Calculated properties

With HSE06-D3(BJ)//r2SCAN+rVV10, we obtain for the reaction H(g) + NH2* → NH* + H2(g) (abstraction by a radical) at a surface C atom on otherwise H-covered diamond(111) (a neighbouring C bears H, 0.88 nm² cell) (remark: r2SCAN+rVV10 missed its lab check on barriers) a barrier height referenced to the adsorbed state of 0.40 eV, a transition state energy with respect to the isolated reactants of 0.41 eV, a backward barrier from the adsorbed products of 0.58 eV and a ΔE‡_overall, largest rise from any state to a subsequent one, desorption step included of 0.41 eV.
With LAK on r2SCAN geometries, we obtain for an O atom (bonded to 3 In and 1 Zn; 3.06 Å from the defect) at an O vacancy (charge +2; the missing O was bonded to 1 In and 3 Zn; nearest metals Zn at 1.8 Å, In at 2.5 Å, Zn at 2.5 Å, Zn at 2.6 Å and In at 3.3 Å) in amorphous In-Zn oxide (In:Zn = 1:2) (remark: such values missed their lab check; a learned potential made the glass; includes a lasting rearrangement of the glass) a ¹⁷O quadrupole coupling C_Q (eQV_zz/h) of -2.30 MHz.
Calculations on a Ga atom (bonded to 5 O; 2.49 Å from the defect) at an O vacancy with two H 4.2 and 7.2 Å away (charge +2; as one H on metal and a hydroxyl; the missing O was bonded to 3 Ga; the metals nearest to the vacant site are Ga at 1.9 Å, Ga at 2.2 Å, Ga at 2.3 Å, Ga at 3.0 Å and Ga at 3.0 Å) in a-In-Ga-O (cation ratio In:Ga = 1:5) with r²SCAN (remark: such values missed their lab check; a learned potential made the glass) yield a ⁷¹Ga C_Q of -34.4 MHz and a quadrupole asymmetry parameter η of 0.33.
With r²SCAN, we obtain for an O atom (neighbours Zn at 1.89 Å (which has 3 O), Zn at 1.99 Å (4 O), In at 2.22 Å (4 O), In at 2.35 Å (6 O); 2.11 Å from the defect) at an O vacancy with one H 3.6 Å away (charge 0; as H on metal; the missing O was bonded to 2 In and 2 Zn; the metals nearest to the vacant site are In at 1.9 Å, In at 2.2 Å, Zn at 2.3 Å, Zn at 2.5 Å and In at 3.5 Å) in amorphous In-Ga-Zn oxide (In:Ga:Zn = 1:1:4) (remark: a learned potential made the glass; it may ionize in a larger cell; this form is never the stable one in HSE06) a l = 0 component of the spin population in the atom's PAW augmentation sphere of 0.005 electrons and a p-orbital spin population in the atom's PAW sphere of 0.062 electrons.
With r²SCAN, we obtain for an O atom (bonded to 3 Ga and 1 Zn; 2.94 Å from the defect) at an O vacancy holding one H (charge -1; as H on metal; the missing O was bonded to 2 Ga and 1 Zn; nearest metals Ga at 1.5 Å, Ga at 1.5 Å, Zn at 2.1 Å, Zn at 3.5 Å and Zn at 3.6 Å) in In-Ga-Zn oxide (amorphous, 1:4:1 metal atomic ratio) (remark: not checked against measurements; a learned potential made the glass; metals trap two of the electrons, and in HSE06 such forms are almost never as stable as charge +1; without the cell's charged background, about 0.2 eV higher per unit of positive charge; with the core hole its sign may differ) an initial-state O 1s core-level shift (CLS) from the mean O binding energy in the defect-free film of -0.54 eV and a defect-induced initial-state shift in the O 1s binding energy of the same atom of -0.41 eV.
With r²SCAN, we obtain for an N dangling bond (backed by three Ga) with added H near the interface of Si3N4 on GaN(1-100) (0.8 Å into the GaN from interface 1) (remark: one site in one model; a lower structure may be missing; not checked against measurements) an energy gain on capture of a neutral H atom from vacuum (Fermi level at the GaN conduction-band minimum, positive if exothermic) of 3.42 eV.
Calculations on an In atom (bonded to 5 O; 3.03 Å from the defect) at an O vacancy holding two H (charge 0; as two H on metals; the missing O was bonded to 2 In and 2 Zn; nearest metals In at 2.1 Å, Zn at 2.3 Å, In at 2.4 Å, Zn at 2.6 Å and Zn at 3.7 Å) in In-Ga-Zn oxide (amorphous, 5:1:3 metal atomic ratio) with r²SCAN (remark: not checked against measurements; a learned potential made the glass; with the core hole its sign may differ) yield an initial-state In 1s core-level shift (CLS) from the mean In binding energy in the defect-free film of 0.25 eV and a defect-induced initial-state shift in the In 1s binding energy of the same atom of 0.08 eV.
Calculations on the bond-breaking step CH3CH(CH3)OH* → CH3C(CH3)OH* + hydrogen adatom on ruthenium (0001) with a preadsorbed CH2CHCH2 density of 2.9 nm⁻² (1.02 nm² of surface per periodic cell) with rev-vdW-DF2 yield a r(C···H) of the scissile bond in the transition structure of 1.56 Å, a modulus of the imaginary harmonic frequency of the transition structure on a rigid slab of 948 cm^-1, a q_Bader(ads) at the TS of -0.20 e and an E_ZPE(TS) − E_ZPE(IS) of -0.17 eV.